B2GP-PLYP-D3(BJ)//ωB97X-D3(BJ) run on gaseous GeMe3(OCH2CF3), name: trimethyl(2,2,2-trifluoroethoxy)germane (remark: not checked against measurements) finished: vertical ionisation energy (VIE) = 10.00 eV, adiabatic ionization energy = 9.21 eV
r²SCAN run on reduced-density amorphous InGaZnO4 (ρ = 5.53 g cm⁻³), Zn atom (bonded to 4 O; to 5 O without the defect; 3.96 Å from the defect) at an O vacancy (charge 0; the missing O was bonded to 2 In and 2 Ga; nearest metals Ga at 1.7 Å, In at 1.8 Å, In at 2.4 Å, Ga at 2.5 Å and In at 3.3 Å) (remark: such values missed their lab check; a learned potential made the glass) finished: ⁶⁷Zn quadrupole coupling constant (C_Q) = 29.3 MHz, electric-field-gradient (EFG) asymmetry η = 0.53